Simulation summary

ZnInAsTe [No. 160], carriers: electrons; HSE06 with spin-orbit coupling where it matters, at 300 K; m*_DOS,e (HSE06): 0.06 m₀
corundum-type In2O3 [R-3c]; HSE06 with spin-orbit coupling where it matters, at 300 K; m*_DOS,e (HSE06): 0.21 m₀
CaRh2O4 [Pnma]; HSE06 with spin-orbit coupling where it matters, at 300 K; m*_DOS,e (HSE06): 1.07 m₀
BaAuO2 [C2/m]; HSE06 with spin-orbit coupling where it matters, at 300 K; m*_DOS,e (HSE06): 2.71 m₀
LuGG garnet; HSE06 with spin-orbit coupling where it matters, at 300 K; m*_DOS,e (HSE06): 0.32 m₀
BaSb2O6 [P-31m]; HSE06 with spin-orbit coupling where it matters, at 300 K; m*_DOS,e (HSE06): 0.44 m₀
orthorhombic strontium hafnium oxide [No. 62]; HSE06 with spin-orbit coupling where it matters, at 300 K; m*_DOS,e (HSE06): 0.77 m₀
Y2HfO5 [Cmcm]; HSE06 with spin-orbit coupling where it matters, at 300 K; m*_DOS,e (HSE06): 0.51 m₀
BaCaTi2O6 [P4/mmm]; HSE06 with spin-orbit coupling where it matters, at 300 K; m*_DOS,e (HSE06): 1.69 m₀
LuInO₃ [No. 73], carriers: electrons; HSE06 with spin-orbit coupling where it matters, at 300 K; m*_DOS,e (HSE06): 0.32 m₀
Sr2ZnMoO6 [I4/m]; HSE06 with spin-orbit coupling where it matters, at 300 K; m*_DOS,e (HSE06): 3.20 m₀
La₂ReO₅ [No. 87]; HSE06 with spin-orbit coupling where it matters, at 300 K; m*_DOS,e (HSE06): 2.92 m₀
Y3AlO6 [Cmc21]; HSE06 with spin-orbit coupling where it matters, at 300 K; m*_DOS,e (HSE06): 0.56 m₀
lanthanum lutetium oxide [No. 62]; HSE06 with spin-orbit coupling where it matters, at 300 K; m*_DOS,e (HSE06): 3.87 m₀
Ca₅Si₂N₆ [No. 12]; HSE06 with spin-orbit coupling where it matters, at 300 K; m*_DOS,e (HSE06): 1.69 m₀
Y6UO12 [R-3]; HSE06 with spin-orbit coupling where it matters, at 300 K; m*_DOS,e (HSE06): 20.34 m₀
Al₃O₃(PO₄) [No. 160]; HSE06 with spin-orbit coupling where it matters, at 300 K; m*_DOS,e (HSE06): 0.43 m₀
orthorhombic perovskite yttrium indate; HSE06 with spin-orbit coupling where it matters, at 300 K; m*_DOS,e (HSE06): 0.38 m₀
Ag₂HgSnSe₄ [No. 31], carriers: electrons; HSE06 with spin-orbit coupling where it matters, at 300 K; m*_DOS,e (HSE06): 0.07 m₀
PrTiSbO6 [P312]; HSE06 with spin-orbit coupling where it matters, at 300 K (remark: without spin-orbit coupling); m*_DOS,e (HSE06): 1.08 m₀
Zn₂Ti₃O₈ [No. 186]; HSE06 with spin-orbit coupling where it matters, at 300 K; m*_DOS,e (HSE06): 7.14 m₀
tetragonal strontium magnesium tungstate; HSE06 with spin-orbit coupling where it matters, at 300 K; m*_DOS,e (HSE06): 3.63 m₀
ilmenite-type ZnGeO3 [R-3]; HSE06 with spin-orbit coupling where it matters, at 300 K; m*_DOS,e (HSE06): 0.27 m₀
zircon-type ScVO4 [I41/amd]; HSE06 with spin-orbit coupling where it matters, at 300 K; m*_DOS,e (HSE06): 1.09 m₀